Computed values

olivine-type Tm2ZnS4 by DFT (r2SCAN) -> Tm RMS displacement per axis at 298 K 0.092 Å, Zn RMS displacement per axis at 298 K 0.109 Å, S RMS displacement per axis at 298 K 0.094 Å
cobalt gallate (Imma) by r²SCAN+U -> Co RMS displacement per axis at 298 K 0.065 Å, Ga RMS displacement per axis at 298 K 0.061 Å, O RMS displacement per axis at 298 K 0.068 Å
BaSrMgTeO6 (F-43m) by DFT (r2SCAN) -> Ba RMS displacement per axis at 298 K 0.067 Å, Sr RMS displacement per axis at 298 K 0.093 Å, Mg RMS displacement per axis at 298 K 0.071 Å, Te RMS displacement per axis at 298 K 0.051 Å, O RMS displacement per axis at 298 K 0.095 Å
Na3GdBr6 (P21/c) by r²SCAN+rVV10 -> Na RMS displacement per axis at 298 K 0.209 Å, Gd RMS displacement per axis at 298 K 0.134 Å, Br RMS displacement per axis at 298 K 0.174 Å
Tl2Nb3Br9 (C2/m) by r²SCAN+rVV10 -> Tl RMS displacement per axis at 298 K 0.187 Å, Nb RMS displacement per axis at 298 K 0.115 Å, Br RMS displacement per axis at 298 K 0.149 Å
Ba3YFe2O9 (P3m1) by r²SCAN+U -> Ba RMS displacement per axis at 298 K 0.091 Å, Y RMS displacement per axis at 298 K 0.062 Å, Fe RMS displacement per axis at 298 K 0.061 Å, O RMS displacement per axis at 298 K 0.095 Å
BaLa2(TeO6)(O2) (P-1) by DFT (r2SCAN) -> Ba RMS displacement per axis at 298 K 0.120 Å, La RMS displacement per axis at 298 K 0.082 Å, Te RMS displacement per axis at 298 K 0.075 Å, O RMS displacement per axis at 298 K 0.124 Å
lithium yttrium tungstate (P2/c) by DFT (r2SCAN) -> Li RMS displacement per axis at 298 K 0.149 Å, Y RMS displacement per axis at 298 K 0.094 Å, W RMS displacement per axis at 298 K 0.079 Å, O RMS displacement per axis at 298 K 0.103 Å
WMoTe2Se2 (P-6m2) by r²SCAN+rVV10 -> W RMS displacement per axis at 298 K 0.069 Å, Mo RMS displacement per axis at 298 K 0.071 Å, Te RMS displacement per axis at 298 K 0.076 Å, Se RMS displacement per axis at 298 K 0.076 Å
Ag2InAlSe4 (I-4) by r²SCAN+rVV10 -> Ag RMS displacement per axis at 298 K 0.199 Å, In RMS displacement per axis at 298 K 0.131 Å, Al RMS displacement per axis at 298 K 0.119 Å, Se RMS displacement per axis at 298 K 0.138 Å
PbGe(PO4)2 (C2/c) by DFT (r2SCAN) -> Pb RMS displacement per axis at 298 K 0.114 Å, Ge RMS displacement per axis at 298 K 0.066 Å, P RMS displacement per axis at 298 K 0.068 Å, O RMS displacement per axis at 298 K 0.091 Å
RbMo(SO4)2 (P-3) by r²SCAN+U -> Rb RMS displacement per axis at 298 K 0.148 Å, Mo RMS displacement per axis at 298 K 0.086 Å, S RMS displacement per axis at 298 K 0.091 Å, O RMS displacement per axis at 298 K 0.125 Å
MnTa4S8 (P63/mmc) by DFT (r2SCAN) -> Mn RMS displacement per axis at 298 K 0.091 Å, Ta RMS displacement per axis at 298 K 0.066 Å, S RMS displacement per axis at 298 K 0.074 Å
sodium metastannate (C2/c) by DFT (r2SCAN) -> Na RMS displacement per axis at 298 K 0.101 Å, Sn RMS displacement per axis at 298 K 0.060 Å, O RMS displacement per axis at 298 K 0.075 Å
SnGeMoO6 (P42nm) by DFT (r2SCAN) -> Sn RMS displacement per axis at 298 K 0.054 Å, Ge RMS displacement per axis at 298 K 0.055 Å, Mo RMS displacement per axis at 298 K 0.052 Å, O RMS displacement per axis at 298 K 0.070 Å
manganese antimonate (P-31m) by r²SCAN+U -> Mn RMS displacement per axis at 298 K 0.085 Å, Sb RMS displacement per axis at 298 K 0.063 Å, O RMS displacement per axis at 298 K 0.079 Å
K2LiMnO4 (C2/m) by r²SCAN+U -> K RMS displacement per axis at 298 K 0.132 Å, Li RMS displacement per axis at 298 K 0.121 Å, Mn RMS displacement per axis at 298 K 0.090 Å, O RMS displacement per axis at 298 K 0.128 Å
barium digermanate (Cmce) by DFT (r2SCAN) -> Ba RMS displacement per axis at 298 K 0.080 Å, Ge RMS displacement per axis at 298 K 0.062 Å, O RMS displacement per axis at 298 K 0.077 Å
Sr6UO8 (Fm-3m) by r²SCAN+U -> Sr RMS displacement per axis at 298 K 0.086 Å, U RMS displacement per axis at 298 K 0.062 Å, O RMS displacement per axis at 298 K 0.089 Å
RuSe2 (Pa-3) by DFT (r2SCAN) -> Ru RMS displacement per axis at 298 K 0.052 Å, Se RMS displacement per axis at 298 K 0.057 Å
BaBe2(BO3)2 (Fddd) by DFT (r2SCAN) -> Ba RMS displacement per axis at 298 K 0.092 Å, Be RMS displacement per axis at 298 K 0.084 Å, B RMS displacement per axis at 298 K 0.078 Å, O RMS displacement per axis at 298 K 0.095 Å
AgCu4(AsO4)3 (C2/c) by DFT (r2SCAN) -> Ag RMS displacement per axis at 298 K 0.131 Å, Cu RMS displacement per axis at 298 K 0.094 Å, As RMS displacement per axis at 298 K 0.075 Å, O RMS displacement per axis at 298 K 0.103 Å
Ba3ZrF10 (Cmcm) by DFT (r2SCAN) -> Ba RMS displacement per axis at 298 K 0.100 Å, Zr RMS displacement per axis at 298 K 0.079 Å, F RMS displacement per axis at 298 K 0.128 Å
scheelite-type HfSiO4 (I41/a) by DFT (r2SCAN) -> Hf RMS displacement per axis at 298 K 0.050 Å, Si RMS displacement per axis at 298 K 0.052 Å, O RMS displacement per axis at 298 K 0.064 Å
LiCaN (Pnma) by DFT (r2SCAN) -> Li RMS displacement per axis at 298 K 0.108 Å, Ca RMS displacement per axis at 298 K 0.080 Å, N RMS displacement per axis at 298 K 0.086 Å
Ca3Cr2O7 (Cmc21) by r²SCAN+U -> Ca RMS displacement per axis at 298 K 0.085 Å, Cr RMS displacement per axis at 298 K 0.059 Å, O RMS displacement per axis at 298 K 0.083 Å
HgCd3Te4 (I-42m) by r²SCAN+rVV10 -> Hg RMS displacement per axis at 298 K 0.188 Å, Cd RMS displacement per axis at 298 K 0.162 Å, Te RMS displacement per axis at 298 K 0.139 Å
CaSO4 (P6222) by DFT (r2SCAN) -> Ca RMS displacement per axis at 298 K 0.092 Å, S RMS displacement per axis at 298 K 0.087 Å, O RMS displacement per axis at 298 K 0.115 Å
NiTi2O2(PO4)2 (P21/c) by r²SCAN+U -> Ni RMS displacement per axis at 298 K 0.070 Å, Ti RMS displacement per axis at 298 K 0.063 Å, P RMS displacement per axis at 298 K 0.061 Å, O RMS displacement per axis at 298 K 0.086 Å
SrAs2O6 (P63/mcm) by DFT (r2SCAN) -> Sr RMS displacement per axis at 298 K 0.078 Å, As RMS displacement per axis at 298 K 0.062 Å, O RMS displacement per axis at 298 K 0.078 Å
Ca2MnN3 (P-1) by DFT (r2SCAN) -> Ca RMS displacement per axis at 298 K 0.087 Å, Mn RMS displacement per axis at 298 K 0.065 Å, N RMS displacement per axis at 298 K 0.090 Å
La3InS6 (P21212) by DFT (r2SCAN) -> La RMS displacement per axis at 298 K 0.088 Å, In RMS displacement per axis at 298 K 0.109 Å, S RMS displacement per axis at 298 K 0.096 Å